Computed values

[r²SCAN+rVV10] freestanding Hf0.5Zr0.5O2 membrane with (001) faces and 6 cation layers, derived from the monoclinic P21/c polymorph, Hf and Zr on alternating planes, each surface covered with 1 HCl per 27 Å² cell (remark: not checked against measurements; sensitive to the arrangement of H): mean cation–O bond length for 4-coordinate O on the higher-vacuum-level side = 2.20 angstrom, mean net atomic charge from Bader analysis for oxygen bonded to 4 cations at the surface with the higher vacuum energy level = -1.36 e, mean d(cation–OH) for OH bonded to 2 cations on the face with higher E_vac = 2.15 angstrom, mean QTAIM charge of OH bonded to 2 cations at the surface with the higher vacuum energy level = -0.67 e